DFT results

gas-phase reaction Si(CH3)3(OCH3) + Si(NH2)4 → Si(CH3)3(NHSi(NH2)3) + CH3OH, second reactant: a molecular model of an amino group; surface modeled: silicon nitride by transition-state theory with Eckart tunneling on PBE0-D3(BJ)//ωB97X-D3(BJ) (remark: not checked against measurements) → log₁₀ of the second-order rate constant (cm³ molecule⁻¹ s⁻¹) in the infinite-pressure limit at 100 °C -33.4, log₁₀ of the second-order rate constant (cm³ molecule⁻¹ s⁻¹) in the infinite-pressure limit at 200 °C -29.7, log₁₀ of the second-order rate constant (cm³ molecule⁻¹ s⁻¹) in the infinite-pressure limit at 300 °C -27.2, log₁₀ of the second-order rate constant (cm³ molecule⁻¹ s⁻¹) in the infinite-pressure limit at 400 °C -25.5
the aqueous oxidation of the Si-H bond of Si(SiH3)(NH2)(OH)-H (a cluster model of silicon with nitrogen) by peracetic acid, 3 further explicit waters, etchant at 1 mol/L, multistep oxidation by ωB97M-V/SMD//B3LYP-D4 (remark: this method missed its lab check) → G(reactant complex) − G(separated reactants) at 25 °C 28.4 kJ mol⁻¹, relative Gibbs energy of TS1 (Si-O formation, 25 °C, separated reactants taken as zero) 35.1 kJ mol⁻¹, ΔG of the adduct intermediate with respect to the separate reactants at 25 °C -9.6 kJ mol⁻¹, G_rel of TS2 (H–O formation, Si–H and O–O scission, 25 °C, zero at isolated reactants) 46.7 kJ mol⁻¹, product-complex free energy at 25 °C, referenced to the free reactants -457.9 kJ mol⁻¹
interstitial H in a-InGaZnO4 at a reduced density of 5.24 g/cm³, Δμ = 0 relative to ½H2, E_F = CBM, sample 7 with 168 atoms by DFT-HSE06 (remark: a learned potential made the glass; not checked against measurements; includes a lasting rearrangement of the glass) → formation energy of the charge -1 defect at its most stable site as an OH group with two electrons trapped alongside -0.87 eV
the gas-phase dissociation InCl2(OEt) → InCl2 + OEt by CCSD(T)//ωB97X-D3(BJ) (remark: not checked against measurements; a structure keeps a stray imaginary mode) → D_0 3.03 eV
the reaction MoO2Cl2* → MoO2Cl* + Cl* on Mo(110) precovered with 10.7 H per nm², 1.12 nm² cell by optB88-vdW//rev-vdW-DF2 (remark: the same calculation in rev-vdW-DF2 missed its lab check on clean surfaces' barriers; the layer rearranges into a higher form than its reference, and a lower one may exist; it may split as it lands) → activation energy (E_a) relative to the adsorbed reactant state 0.43 eV
amorphous HfO2 with 6.7 × 10¹⁴ OH cm⁻² originally, after conversion of 6.7 × 10¹⁴ cm⁻² of them to F, removal of one surface atom as HfF4(g), periodic surface cell, 1.20 nm² in area by rev-vdW-DF2//r2SCAN+rVV10 (remark: not checked against measurements; a rebuilt layer, which a real surface needn't reach; an upper bound; one patch of a glass that a learned potential made) → removal energy at the easiest site found, with any ligands taken from the surface 5.33 eV
amorphous SiO2 with a surface OH density of 4.1 nm⁻², band of the O-H stretch of hydrogen-bonded OH bonded to Si (the higher in wavenumber of 2 such; one mode per cell) at the reacting site after the step O-H* + SiH3(NiPr2) → O-SiH3* + HNiPr2, computational cell 1.5 nm² in area by DFT-PBEsol (remark: not checked against measurements; one small patch, and a learned potential made the glass; the product may have lower forms; rough, from few k-points) → infrared band strength per cell, summed over the two in-plane axes 860 km/mol
subsurface interstitial H under the Si-terminated tetragonal WSi2(112) surface, the most weakly bound atom of an adsorbed layer of 9.7 H atoms/nm² (8 per cell), with the others left on the surface, most stable site up to 2.15 Å deep by rev-vdW-DF2 → H z-coordinate relative to the top atoms of the clean slab (positive towards vacuum) -2.79 angstrom, H–Si NN distance 1.78 angstrom, H–W NN distance 1.79 angstrom, distance between H and its nearest H neighbour in the adsorbed layer 4.31 angstrom, q_Bader(H) -0.53 e